DFT results

amorphous ternary oxide containing gallium and zinc in a mole ratio of 1 to 1, Zn atom (bonded to 4 O at 1.93 to 2.09 Å), sample 7, generated by quenching, no defect introduced by HSE06 on r²SCAN geometries (remark: such values missed their lab check; a learned potential made the glass) => quadrupole coupling C_Q of ⁶⁷Zn -15.7 MHz
amorphous Ga-Zn oxide (Ga:Zn = 1:2), Zn atom (bonded to 3 O; to 4 O without the defect; 3.26 Å from the defect) at an O vacancy (charge +2; the missing O was bonded to 3 Zn; nearest metals Zn at 1.8 Å, Zn at 1.9 Å, Ga at 3.0 Å, Ga at 3.1 Å and Ga at 3.2 Å) by r²SCAN (remark: such values missed their lab check; a learned potential made the glass; includes a lasting rearrangement of the glass) => quadrupole coupling C_Q of ⁶⁷Zn 53.0 MHz, field-gradient asymmetry η 0.13
a-InGaZnO (In:Ga:Zn = 1:3:2), Zn atom (bonded to 5 O; 3.79 Å from the defect) at an O vacancy (charge 0; the missing O was bonded to 2 In, 1 Ga and 1 Zn; nearest metals In at 1.8 Å, Zn at 1.9 Å, In at 2.3 Å, Zn at 3.2 Å and Ga at 3.2 Å) by r²SCAN (remark: such values missed their lab check; a learned potential made the glass; includes a lasting rearrangement of the glass) => quadrupole coupling C_Q of ⁶⁷Zn 27.8 MHz, field-gradient asymmetry η 0.39
a-InGaZnO (In:Ga:Zn = 1:3:6), Zn atom (bonded to 4 O; 3.77 Å from the defect) at an O vacancy (charge 0; the missing O was bonded to 1 Ga and 3 Zn; nearest metals Zn at 1.5 Å, Ga at 1.6 Å, Zn at 2.0 Å, Zn at 2.7 Å and Zn at 3.5 Å) by r²SCAN (remark: such values missed their lab check; a learned potential made the glass) => quadrupole coupling C_Q of ⁶⁷Zn 24.7 MHz, field-gradient asymmetry η 0.09
a-InGaZnO (In:Ga:Zn = 2:1:3), Zn atom (bonded to 5 O at 2.00 to 2.14 Å), sample 7, generated by quenching, no defect introduced by r²SCAN (remark: such values missed their lab check; a learned potential made the glass) => quadrupole coupling C_Q of ⁶⁷Zn 7.7 MHz, field-gradient asymmetry η 0.41
amorphous Ga-Zn oxide (Ga:Zn = 2:1), Zn atom (bonded to 4 O; 3.84 Å from the defect) at an O vacancy holding one H (charge +1; as H on metal; the missing O was bonded to 2 Ga and 1 Zn; nearest metals Ga at 1.8 Å, Zn at 2.1 Å, Ga at 2.7 Å, Ga at 3.6 Å and Ga at 3.6 Å) by LAK on r²SCAN geometries (remark: such values missed their lab check; a learned potential made the glass) => quadrupole coupling C_Q of ⁶⁷Zn 28.2 MHz
amorphous ternary oxide containing indium and zinc in a mole ratio of 1 to 2, Zn atom (bonded to 3 O at 1.85 to 1.91 Å), sample 7, generated by quenching, no defect introduced by HSE06 on r²SCAN geometries (remark: such values missed their lab check; a learned potential made the glass) => quadrupole coupling C_Q of ⁶⁷Zn 55.6 MHz
amorphous ternary oxide containing indium and zinc in a mole ratio of 1 to 5, Zn atom (bonded to 4 O at 1.94 to 2.00 Å), sample 5, generated by quenching, no defect introduced by r²SCAN (remark: such values missed their lab check; a learned potential made the glass) => quadrupole coupling C_Q of ⁶⁷Zn 22.4 MHz, field-gradient asymmetry η 0.33
a-InGaZnO (In:Ga:Zn = 2:3:1), Zn atom (with a share of the trapped electrons; neighbours O at 1.90, 1.96 and 2.08 Å; nearest metal Zn at 2.62 Å; 3.04 Å from the defect) at interstitial H (charge -1; as a hydroxyl; nearest metals Ga at 2.3 Å, In at 2.8 Å, In at 2.8 Å, In at 2.9 Å and Ga at 2.9 Å) by LAK on r²SCAN geometries (remark: such values missed their lab check; a learned potential made the glass; metals trap two of the electrons, and in HSE06 such forms are almost never as stable as charge +1; includes a lasting rearrangement of the glass) => quadrupole coupling C_Q of ⁶⁷Zn -16.3 MHz, field-gradient asymmetry η 0.81
amorphous ternary oxide containing indium and zinc in a mole ratio of 1 to 1, Zn atom (bonded to 4 O; 3.84 Å from the defect) at interstitial H (charge +1; as a hydroxyl; nearest metals In at 2.6 Å, In at 2.7 Å, In at 2.7 Å, In at 2.8 Å and In at 2.9 Å) by HSE06 on r²SCAN geometries (remark: such values missed their lab check; a learned potential made the glass) => quadrupole coupling C_Q of ⁶⁷Zn 10.0 MHz
amorphous InGaZnO4 quenched at 3 K/ps, Zn atom (bonded to 3 O; 3.97 Å from the defect) at interstitial H (charge -1; as a hydroxyl; nearest metals Ga at 2.4 Å, Ga at 2.4 Å, Zn at 2.6 Å, Ga at 3.2 Å and Ga at 3.3 Å) by r²SCAN (remark: such values missed their lab check; a learned potential made the glass; it may ionize in a larger cell; metals trap two of the electrons, and in HSE06 such forms are almost never as stable as charge +1) => quadrupole coupling C_Q of ⁶⁷Zn 52.0 MHz, field-gradient asymmetry η 0.32
amorphous Ga-Zn oxide (Ga:Zn = 1:5), Zn atom (bonded to 4 O; 3.26 Å from the defect) at interstitial H (charge +1; as a hydroxyl; nearest metals Zn at 2.5 Å, Zn at 2.5 Å, Ga at 2.7 Å, Zn at 2.9 Å and Zn at 3.3 Å) by LAK on r²SCAN geometries (remark: such values missed their lab check; a learned potential made the glass) => quadrupole coupling C_Q of ⁶⁷Zn 13.9 MHz